Calculated properties

Q: What does DFT (PBEsol) give for orthorhombic Co3 Ni1 Si8 in Cmmm (under biaxial strain of -1.6% in the (001) plane)?
A: The maximum first-shell bond length around nickel is 2.316 Å and the (001) out-of-plane strain is 1.248 %.

Q: What does DFT-LDA give for tetragonal Ag1 Cu1 Ti2 in P4mm (under biaxial strain of +1.5% in the (001) plane)?
A: The DOS(EF) is 0.629 states/eV per atom and the Fermi velocity averaged over the Fermi surface is 3.626 10⁵ m/s.

Q: What does PET-OMat-S (machine-learned potential) give for Fe4Ni in I4/mmm?
A: The cell volume per atom is 12 Å3/atom.

Task: estimate the DFT (PBEsol) result for ZnP2O6 in Cc (+1% biaxial strain in the (001) plane).
Answer: strain energy Es 0.515 meV/atom and direction-averaged in-plane stress σip (positive for tension) 0.896 GPa